## atomic N adsorbed on aminated monoclinic HfO2(001), with 3.8 bridging NH2 and 3.8 bridging OH per nm², surface concentration 0.95E14 cm-2
r²SCAN+rVV10 results
remark: the surface is metastable, as it has a lower form; at best metastable, as a reacted form is lower in r2SCAN+rVV10; a bond of the surface opens
shortest bond length between an N atom of the adsorbate and an Hf atom of the surface: 2.13 Å
shortest bond length between an N atom of the adsorbate and an O atom of the surface: 1.34 Å
O-H(surf)···N hydrogen bond length (shortest, H···N): 2.26 Å